Relaxed structures from a DFT study of interstitial Ge at the 30° Shockley partial in Si (Fd-3m)

They can include metastable forms and reference structures, such as a clean host or a free molecule. Learned potentials proposed many of the starting structures, and made any amorphous part.

The defect in the dipole's cell (GeSi576, charge -2), relaxed in r2SCAN:
577
Lattice="20.5541 -18.8822 0.9265 19.5229 18.8822 -0.7957 0 0 15.3992" pbc="T T T"
Si 11.997 9.019 -0.305
Si 27.565 9.826 -0.273
Si 16.494 5.884 -0.155
Si 25.373 6.68 -0.198
Si 25.357 9.027 -0.194
Si 14.236 9.802 -0.189
Si 14.272 12.167 -0.152
Si 16.544 3.529 -0.094
Si 23.163 5.887 -0.144
Si 18.718 6.667 -0.133
Si 18.703 9.023 -0.137
Si 20.927 9.808 -0.138
Si 20.94 12.164 -0.1
Si 16.511 12.95 -0.096
Si 23.159 12.952 -0.131
Si 23.198 15.307 -0.057
Si 16.592 15.308 -0.001
Si 18.824 16.105 0.004
Si 12.38 -0.415 0.144
Si 14.55 0.386 0.068
Si 25.723 -2.736 0.246
Si 12.427 -2.781 0.27
Si 28.09 -6.668 0.416
Si 10.289 -6.034 0.436
Si 10.288 -3.725 0.44
Si 8.049 -6.725 0.555
Si 30.374 -5.997 0.591
Si 5.881 -2.773 0.676
Si 30.658 -3.704 0.826
Si 5.954 -0.393 0.854
Si 3.79 0.409 0.948
Si 32.816 -2.816 1.07
Si 39.549 -0.406 1.077
Si 37.355 0.394 1.13
Si 4.065 2.763 1.169
Si 6.334 3.527 1.25
Si 32.846 -0.427 1.317
Si 6.379 5.891 1.326
Si 33.113 3.602 1.427
Si 33.131 5.941 1.472
Si 8.628 6.643 1.524
Si 30.908 2.851 1.616
Si 28.696 6.713 1.586
Si 28.687 9.052 1.62
Si 10.901 9.78 1.626
Si 9.187 -0.624 1.721
Si 10.947 2.692 1.679
Si 26.539 3.541 1.738
Si 13.133 5.873 1.684
Si 26.498 5.895 1.707
Si 15.358 9.023 1.749
Si 24.248 9.805 1.74
Si 28.861 -0.409 1.832
Si 24.338 2.746 1.818
Si 13.171 3.512 1.76
Si 19.885 3.528 1.848
Si 19.833 5.882 1.799
Si 15.363 6.663 1.758
Si 22.05 6.667 1.783
Si 22.032 9.02 1.782
Si 17.589 9.807 1.789
Si 17.614 12.165 1.831
Si 24.253 12.153 1.776
Si 19.841 12.954 1.839
Si 24.463 0.392 1.9
Si 17.67 2.741 1.851
Si 19.903 15.311 1.924
Si 22.123 16.109 1.895
Si 15.593 -0.404 2.039
Si 22.259 -0.4 1.953
Si 11.247 0.367 2.041
Si 17.797 0.389 1.994
Si 17.96 -16.118 2.097
Si 20.187 -15.322 2.083
Si 20.167 -3.539 2.11
Si 15.725 -2.757 2.13
Si 22.379 -2.752 2.11
Si 20.24 -12.964 2.154
Si 15.82 -12.162 2.204
Si 22.47 -12.18 2.173
Si 15.822 -9.813 2.23
Si 22.489 -9.821 2.201
Si 18.038 -9.03 2.196
Si 24.723 -9.041 2.249
Si 18.016 -6.678 2.183
Si 24.711 -6.679 2.221
Si 13.573 -5.909 2.245
Si 20.233 -5.892 2.172
Si 13.529 -3.556 2.196
Si 26.926 -3.534 2.182
Si 30.906 0.587 2.236
Si 11.386 -9.066 2.343
Si 26.943 -5.893 2.305
Si 9.172 -2.884 2.331
Si 29.165 -2.726 2.309
Si 29.207 -9.859 2.412
Si 11.377 -6.728 2.371
Si 31.495 -6.744 2.54
Si 6.942 -5.954 2.499
Si 6.964 -3.616 2.551
Si 33.74 -5.944 2.717
Si 7.257 0.363 2.704
Si 33.935 -3.594 2.923
Si 36.137 -2.781 2.909
Si 2.719 -0.404 2.867
Si 0.528 0.399 2.921
Si 36.306 -0.415 3.066
Si 34.139 0.386 3.145
Si 7.479 2.703 3.158
Si 34.203 2.765 3.307
Si 32.024 6.713 3.414
Si 9.749 3.429 3.54
Si 29.789 3.702 3.503
Si 9.753 5.819 3.484
Si 29.785 6.014 3.519
Si 11.995 6.623 3.597
Si 25.384 6.677 3.64
Si 12.008 8.992 3.572
Si 25.364 9.027 3.649
Si 27.579 9.812 3.571
Si 27.703 0.376 3.74
Si 14.31 2.731 3.725
Si 27.649 2.753 3.655
Si 23.222 3.53 3.743
Si 16.487 5.88 3.697
Si 23.173 5.884 3.701
Si 18.712 6.666 3.718
Si 18.702 9.022 3.715
Si 14.243 9.789 3.678
Si 20.925 9.81 3.712
Si 14.276 12.153 3.723
Si 23.166 12.958 3.717
Si 21.014 2.743 3.777
Si 16.534 3.523 3.756
Si 20.946 12.167 3.751
Si 16.514 12.944 3.77
Si 23.221 15.313 3.792
Si 18.946 -0.398 3.908
Si 25.523 -0.401 3.862
Si 14.437 0.383 3.947
Si 21.148 0.391 3.875
Si 16.625 15.301 3.896
Si 18.841 16.104 3.886
Si 21.275 -16.115 4.002
Si 16.886 -15.313 4.048
Si 23.518 -15.322 4.027
Si 23.53 -3.541 4.045
Si 19.049 -2.752 4.023
Si 12.226 -0.432 4.049
Si 16.919 -12.958 4.112
Si 23.578 -12.963 4.101
Si 19.139 -12.173 4.089
Si 19.148 -9.817 4.118
Si 21.372 -9.034 4.123
Si 21.353 -6.677 4.104
Si 16.904 -5.895 4.109
Si 23.579 -5.897 4.129
Si 16.845 -3.544 4.053
Si 12.416 -2.777 4.125
Si 25.757 -2.747 4.069
Si 25.821 -12.188 4.167
Si 12.507 -9.837 4.239
Si 25.848 -9.82 4.188
Si 14.713 -9.033 4.165
Si 14.695 -6.684 4.158
Si 28.089 -9.039 4.305
Si 28.1 -6.66 4.256
Si 10.245 -5.914 4.292
Si 10.227 -3.553 4.303
Si 30.365 -3.453 4.302
Si 8.046 -6.724 4.404
Si 30.341 -5.847 4.371
Si 5.923 -2.791 4.52
Si 6.134 -0.429 4.644
Si 32.66 -2.743 4.717
Si 30.934 0.601 4.689
Si 3.926 0.392 4.754
Si 32.991 -0.403 5.034
Si 39.506 -0.406 4.975
Si 37.315 0.4 5.041
Si 4.085 2.756 5.009
Si 6.348 3.52 5.084
Si 33.129 3.612 5.246
Si 6.387 5.888 5.167
Si 30.928 2.858 5.339
Si 33.137 5.949 5.317
Si 8.633 6.648 5.369
Si 10.877 9.84 5.448
Si 10.92 2.676 5.548
Si 13.127 5.855 5.548
Si 28.69 6.724 5.477
Si 28.685 9.06 5.49
Si 28.969 -0.362 5.622
Si 13.157 3.492 5.621
Si 26.532 3.546 5.578
Si 19.834 5.883 5.644
Si 26.492 5.901 5.556
Si 15.36 6.65 5.615
Si 22.05 6.668 5.624
Si 15.361 9.01 5.608
Si 22.032 9.019 5.628
Si 17.591 9.799 5.644
Si 24.245 9.809 5.581
Si 24.249 12.154 5.626
Si 17.672 2.743 5.694
Si 24.334 2.746 5.671
Si 19.885 3.53 5.69
Si 17.618 12.158 5.687
Si 19.847 12.951 5.691
Si 22.144 16.109 5.747
Si 15.622 -0.405 5.842
Si 22.24 -0.4 5.824
Si 17.814 0.392 5.81
Si 24.438 0.392 5.785
Si 19.925 15.307 5.785
Si 20.186 -15.317 5.942
Si 22.389 -2.751 5.948
Si 17.958 -16.113 5.961
Si 20.239 -12.96 6.008
Si 15.825 -12.157 6.049
Si 22.469 -12.173 6.026
Si 18.041 -9.027 6.047
Si 18.016 -6.675 6.036
Si 20.233 -5.891 6.022
Si 13.531 -3.559 6.042
Si 20.173 -3.538 5.954
Si 26.92 -3.507 6.037
Si 15.724 -2.758 5.967
Si 11.093 0.346 5.992
Si 15.824 -9.808 6.08
Si 22.491 -9.813 6.052
Si 24.724 -9.031 6.1
Si 24.718 -6.668 6.07
Si 13.577 -5.911 6.087
Si 26.952 -5.873 6.145
Si 29.16 -2.686 6.122
Si 11.386 -9.067 6.167
Si 11.38 -6.731 6.171
Si 29.203 -9.852 6.258
Si 31.448 -6.658 6.344
Si 9.147 -2.872 6.31
Si 6.937 -5.957 6.352
Si 6.949 -3.621 6.431
Si 33.695 -5.901 6.55
Si 33.737 -3.532 6.671
Si 36.004 -2.767 6.715
Si 2.784 -0.403 6.67
Si 0.592 0.4 6.738
Si 7.094 0.394 6.659
Si 36.158 -0.4 6.945
Si 9.145 -0.62 6.968
Si 33.949 0.421 7.043
Si 7.45 2.724 7.029
Si 34.156 2.784 7.16
Si 29.838 3.559 7.333
Si 9.745 5.831 7.335
Si 32.026 6.721 7.261
Si 9.735 3.443 7.396
Si 29.823 5.917 7.358
Si 11.983 6.651 7.439
Si 11.988 9.033 7.402
Si 27.565 9.829 7.42
Si 27.826 0.438 7.549
Si 27.643 2.785 7.499
Si 16.497 5.881 7.55
Si 23.16 5.889 7.548
Si 25.363 6.697 7.474
Si 25.354 9.038 7.491
Si 14.23 9.809 7.514
Si 14.327 2.727 7.573
Si 21 2.744 7.623
Si 16.545 3.526 7.607
Si 23.206 3.537 7.585
Si 18.72 6.665 7.569
Si 18.708 9.02 7.568
Si 20.93 9.806 7.564
Si 14.252 12.179 7.551
Si 20.945 12.161 7.605
Si 16.496 12.955 7.606
Si 23.163 12.95 7.571
Si 25.618 -0.388 7.687
Si 21.097 0.391 7.722
Si 16.549 15.314 7.704
Si 23.21 15.305 7.652
Si 18.799 16.106 7.709
Si 21.292 -16.114 7.848
Si 12.379 -0.415 7.845
Si 18.898 -0.399 7.76
Si 14.551 0.383 7.769
Si 16.86 -15.317 7.902
Si 23.532 -15.322 7.87
Si 23.584 -12.963 7.946
Si 19.132 -12.174 7.941
Si 16.831 -3.541 7.898
Si 23.523 -3.531 7.89
Si 19.033 -2.752 7.86
Si 25.749 -2.738 7.919
Si 16.909 -12.96 7.964
Si 25.827 -12.191 8.012
Si 19.148 -9.817 7.968
Si 25.848 -9.821 8.036
Si 14.708 -9.033 8.015
Si 21.372 -9.032 7.973
Si 14.684 -6.684 8.01
Si 21.357 -6.674 7.953
Si 16.894 -5.894 7.959
Si 23.582 -5.889 7.978
Si 12.426 -2.781 7.97
Si 12.493 -9.816 8.089
Si 28.087 -6.651 8.105
Si 10.291 -6.034 8.135
Si 10.289 -3.725 8.139
Si 30.325 -3.426 8.118
Si 28.086 -9.033 8.154
Si 30.321 -5.82 8.223
Si 8.05 -6.723 8.252
Si 5.89 -2.773 8.381
Si 32.591 -2.715 8.591
Si 5.957 -0.392 8.557
Si 3.794 0.411 8.651
Si 39.549 -0.407 8.78
Si 37.356 0.393 8.837
Si 4.067 2.765 8.87
Si 32.826 -0.366 8.979
Si 6.336 3.531 8.95
Si 6.379 5.896 9.026
Si 33.111 3.619 9.121
Si 33.132 5.955 9.169
Si 8.628 6.652 9.223
Si 30.895 2.904 9.303
Si 28.692 6.729 9.28
Si 28.687 9.064 9.317
Si 10.868 9.854 9.298
Si 9.19 -0.625 9.423
Si 10.949 2.692 9.38
Si 26.5 3.613 9.393
Si 13.133 5.874 9.382
Si 26.479 5.948 9.383
Si 15.355 9.027 9.446
Si 24.251 9.803 9.438
Si 24.323 2.759 9.507
Si 13.172 3.513 9.46
Si 19.887 3.526 9.546
Si 19.836 5.88 9.499
Si 15.363 6.666 9.458
Si 22.052 6.666 9.481
Si 22.036 9.017 9.482
Si 17.587 9.809 9.488
Si 17.607 12.168 9.527
Si 24.257 12.15 9.475
Si 19.837 12.954 9.536
Si 22.234 -0.394 9.635
Si 28.808 -0.322 9.556
Si 24.431 0.403 9.578
Si 17.671 2.74 9.551
Si 19.893 15.311 9.618
Si 22.118 16.108 9.593
Si 15.595 -0.405 9.739
Si 11.249 0.367 9.743
Si 17.798 0.389 9.691
Si 17.96 -16.118 9.8
Si 20.187 -15.32 9.785
Si 20.149 -3.538 9.791
Si 15.728 -2.757 9.828
Si 22.351 -2.747 9.773
Si 20.24 -12.963 9.855
Si 15.822 -12.155 9.903
Si 22.47 -12.178 9.873
Si 15.823 -9.807 9.929
Si 22.488 -9.818 9.901
Si 18.039 -9.027 9.895
Si 24.721 -9.036 9.948
Si 18.016 -6.676 9.881
Si 24.707 -6.673 9.921
Si 13.575 -5.906 9.945
Si 20.231 -5.891 9.868
Si 13.53 -3.554 9.896
Si 26.878 -3.511 9.892
Si 29.097 -2.651 9.926
Si 30.882 0.648 9.893
Si 11.388 -9.061 10.043
Si 26.936 -5.875 9.998
Si 9.178 -2.885 10.034
Si 29.198 -9.848 10.106
Si 11.378 -6.724 10.071
Si 31.434 -6.641 10.198
Si 6.946 -5.956 10.199
Si 6.972 -3.618 10.254
Si 33.687 -5.9 10.393
Si 7.261 0.365 10.405
Si 33.699 -3.539 10.532
Si 35.985 -2.775 10.564
Si 2.718 -0.405 10.567
Si 0.526 0.398 10.622
Si 36.274 -0.419 10.755
Si 34.111 0.39 10.838
Si 7.481 2.706 10.857
Si 34.189 2.769 10.998
Si 32.026 6.721 11.115
Si 9.751 3.434 11.238
Si 29.776 3.739 11.195
Si 9.754 5.824 11.179
Si 29.782 6.043 11.218
Si 11.993 9.024 11.239
Si 27.571 0.571 11.34
Si 27.593 2.892 11.309
Si 11.989 6.646 11.28
Si 25.381 6.685 11.343
Si 27.581 9.811 11.275
Si 14.313 2.731 11.423
Si 23.219 3.535 11.442
Si 16.489 5.88 11.395
Si 23.173 5.888 11.402
Si 18.715 6.665 11.417
Si 18.703 9.022 11.412
Si 25.364 9.032 11.353
Si 14.23 9.812 11.361
Si 20.927 9.808 11.41
Si 14.253 12.181 11.396
Si 20.946 12.165 11.447
Si 23.168 12.952 11.416
Si 25.468 -0.375 11.544
Si 21.013 2.744 11.478
Si 16.537 3.523 11.457
Si 16.495 12.954 11.456
Si 16.553 15.313 11.546
Si 23.22 15.31 11.487
Si 18.945 -0.397 11.607
Si 14.441 0.383 11.648
Si 21.145 0.392 11.573
Si 18.792 16.106 11.556
Si 21.274 -16.116 11.703
Si 16.875 -15.314 11.745
Si 23.518 -15.322 11.728
Si 23.45 -3.539 11.714
Si 19.052 -2.75 11.72
Si 25.642 -2.734 11.733
Si 16.915 -12.959 11.811
Si 23.577 -12.963 11.801
Si 19.135 -12.174 11.788
Si 19.145 -9.818 11.817
Si 21.368 -9.036 11.822
Si 21.347 -6.68 11.804
Si 16.906 -5.893 11.808
Si 23.569 -5.894 11.827
Si 16.848 -3.542 11.753
Si 12.422 -2.776 11.828
Si 12.23 -0.431 11.75
Si 25.819 -12.188 11.868
Si 12.51 -9.83 11.94
Si 25.843 -9.82 11.888
Si 14.715 -9.028 11.865
Si 14.696 -6.68 11.859
Si 30.278 -3.429 11.901
Si 28.082 -9.036 12.003
Si 28.08 -6.658 11.95
Si 10.248 -5.914 11.994
Si 10.232 -3.553 12.006
Si 8.049 -6.725 12.107
Si 30.306 -5.823 12.093
Si 5.923 -2.792 12.218
Si 6.134 -0.43 12.342
Si 30.891 0.62 12.323
Si 32.573 -2.701 12.509
Si 3.926 0.392 12.452
Si 32.938 -0.379 12.731
Si 39.49 -0.407 12.666
Si 37.295 0.393 12.732
Si 4.085 2.756 12.708
Si 6.349 3.519 12.783
Si 33.115 3.601 12.945
Si 6.388 5.888 12.865
Si 30.905 2.86 13.024
Si 33.133 5.942 13.017
Si 28.801 -0.196 13.134
Si 8.634 6.649 13.066
Si 10.882 9.835 13.137
Si 10.921 2.677 13.245
Si 13.124 5.864 13.233
Si 28.692 6.723 13.188
Si 28.687 9.06 13.197
Si 28.711 -2.487 13.337
Si 13.156 3.498 13.313
Si 26.521 3.568 13.294
Si 19.837 5.882 13.346
Si 26.488 5.916 13.269
Si 15.357 6.657 13.306
Si 22.053 6.666 13.329
Si 15.354 9.02 13.292
Si 22.033 9.018 13.329
Si 17.587 9.804 13.335
Si 24.248 9.802 13.29
Si 24.25 12.149 13.329
Si 17.675 2.743 13.396
Si 24.328 2.756 13.376
Si 19.889 3.528 13.395
Si 17.613 12.164 13.371
Si 19.843 12.952 13.381
Si 22.129 16.108 13.431
Si 15.627 -0.405 13.544
Si 22.232 -0.398 13.528
Si 17.821 0.391 13.515
Si 24.424 0.402 13.49
Si 19.903 15.31 13.457
Si 20.176 -15.321 13.64
Si 17.947 -16.119 13.657
Si 20.233 -12.964 13.707
Si 15.82 -12.16 13.749
Si 22.463 -12.178 13.726
Si 18.038 -9.029 13.747
Si 18.015 -6.676 13.737
Si 20.231 -5.893 13.724
Si 13.538 -3.558 13.745
Si 20.166 -3.538 13.66
Si 26.708 -3.55 13.696
Si 15.733 -2.757 13.672
Si 22.376 -2.751 13.654
Si 11.094 0.347 13.691
Si 15.822 -9.811 13.781
Si 22.484 -9.82 13.752
Si 24.716 -9.041 13.801
Si 24.704 -6.679 13.773
Si 13.579 -5.91 13.788
Si 26.941 -5.897 13.848
Si 11.388 -9.067 13.87
Si 11.382 -6.731 13.873
Si 29.204 -9.851 13.952
Si 31.459 -6.668 14.036
Si 9.147 -2.872 14.01
Si 6.937 -5.959 14.054
Si 6.947 -3.622 14.13
Si 33.706 -5.903 14.25
Si 33.771 -3.541 14.403
Si 36.023 -2.771 14.418
Si 2.778 -0.404 14.363
Si 0.584 0.398 14.43
Si 7.093 0.393 14.357
Ge 30.699 -2.129 14.493
Si 36.143 -0.403 14.641
Si 9.145 -0.619 14.665
Si 7.45 2.723 14.727
Si 33.92 0.396 14.756
Si 34.142 2.764 14.863
Si 29.843 3.53 15.044
Si 9.746 5.829 15.032
Si 32.025 6.712 14.963
Si 9.735 3.442 15.094
Si 29.826 5.895 15.065
Si 11.987 6.643 15.132
Si 27.83 0.411 15.23
Si 27.646 2.761 15.202
Si 14.325 2.731 15.269
Si 21.007 2.742 15.331
Si 23.213 3.534 15.298
Si 25.615 -0.388 15.386
Si 21.108 0.388 15.438
Si 21.288 -16.116 15.544
Si 18.907 -0.4 15.469
Si 16.848 -15.327 15.599
Si 23.529 -15.325 15.567
Si 23.582 -12.966 15.644
Si 19.127 -12.18 15.64
Si 16.839 -3.542 15.606
Si 23.506 -3.534 15.606
Si 19.044 -2.752 15.575
Si 16.903 -12.968 15.662
Si 25.826 -12.198 15.712
Si 19.145 -9.822 15.668
Si 25.847 -9.829 15.735
Si 14.707 -9.037 15.715
Si 21.369 -9.036 15.674
Si 14.685 -6.687 15.711
Si 21.353 -6.679 15.655
Si 16.895 -5.895 15.661
Si 23.578 -5.893 15.682
Si 12.493 -9.823 15.79
Si 28.088 -9.047 15.854
